Simulation summary

AM05 gives Fe2 La2 N1 P2(110) (space group C2/m, #12) (6.9 Å thick layer) a DOS within ~0.2 eV of EF of 0.721 states/eV per atom.
DFT (r2SCAN) predicts that Pt8 V1(110) (space group I4/mmm, #139) (11.7 Å thick layer) has a DOS within ~0.2 eV of EF of 1.036 states/eV per atom.
DFT (r2SCAN) gives a manganese substitutional on iron in Al1 Fe1 Ru1 Ta1 (space group F-43m, #216) (1 in every 8 substituted) (remark: doubtful: the moment doesn't fit the electron count, so bands are partly filled on this k-mesh) a cell spin magnetic moment of 0.778 μB and a maximum site-projected spin moment of 0.744 μB.
DFT-PBEsol gives a silver substitutional on gold (next to 2 Au, 3 In and 4 Sb) in Au4 In3 Sb1 (space group Pmm2, #25) (1 in every 16 substituted) a DOS within ~0.4 eV of EF of 0.336 states/eV per atom.
DFT (r2SCAN) gives YZr3 (space group P63/mmc) a formation energy of 0.06 eV atom⁻¹.
hybrid DFT (HSE06) gives Al2 Ge2 Sr3(010) (space group Immm, #71) (7.2 Å thick layer) a workfunction of 3.33 eV.
r2SCAN+rVV10 predicts that Co substituting for Se (site 2 of 3) in ZrSe3 (space group P21/m) (1 in 24) (remark: doubtful) has an energy of substitution of 1.16 eV.
DFT (r2SCAN) predicts that alpha-zirconium monosilicide(110) (9.9 Å thick layer) has an average distance from each atom to its closest neighbor of 2.565 Å, a film thickness measured between the outermost atomic centers of 9.751 Å and a closest atom–atom distance of 2.365 Å.
DFT (r2SCAN) predicts that a lead substitutional on bismuth in Bi2 Pd4 Sb2 Sr3 (space group P-3m1, #164) (1 in every 8 substituted) has an a of 4.788 Å, a c of 14.25 Å, an average distance from the dopant site to its 4 nearest neighbors of 2.886 Å and a relative change in volume per atom of -0.010 %.
HSE12 predicts that a (100)-oriented film of Ag1 Pd4 Sn1 (approximately 8 Å thick, indexed in the ordered unit cell, with Au on the outermost Pd sites) has a workfunction of 4.95 eV.
PBEsol+DMFT gives a 2D sheet of VSe2 (vanadium(IV) selenide) (space group Cmce, #64) (2-layer stack) a calculated electronic band gap of 0.00 eV.
DFT-PBEsol predicts that Co1 Ni4 Pd3(100) (space group I4/mmm, #139) (3.7 Å thick layer) has a surface formation energy of 2.18 J/m².
DFT-PBEsol predicts that Co3 Mo1 Si5(11-20) (space group P3m1, #156) (5.7 Å thick layer) has a surface formation energy of 2.25 J/m².
DFT (r2SCAN) predicts that a manganese substitutional on magnesium in Ca1 Ga2 Mg1 (space group Fm-3m, #225) (1 in every 8 substituted) has an energy of substitution of 0.47 eV.
hybrid DFT (HSE06) predicts that the (110) surface of RhCu4Zn5 (space group P4/mmm) (6.3 Å film) (remark: doubtful: it includes the strain energy of another functional's geometry) has a surface formation energy of 1.27 J/m².
MS-PBEl predicts that Pt substituting for Cu (site 2 of 3) in Sr4Cu3Ga (space group Pmm2) (1 in 12) has a DOS within ~0.4 eV of EF of 0.651 states/eV per atom.